First-principles data

DFT (PBEsol) run on 4H-SiC, Al interstitial defect (Al_i), 4H polytype, charge state +1 (remark: from a small supercell, whose images affect the defect strongly) finished: distance between Al and its nearest C neighbour = 1.84 angstrom, bond-stretching force constant k between Al and its nearest C neighbor = 16.5 eV/Å², distance between Al and its 2nd closest neighboring C atom = 1.88 angstrom, radial Al–C force constant k_r (2nd closest neighbouring C atom) = 13.3 eV/Å², aluminum–carbon separation for the 3rd to 4th closest neighbouring carbon atoms = 1.96 angstrom, radial force constant per pair for the 3rd to 4th shortest Al–C distances = 7.7 eV/Å²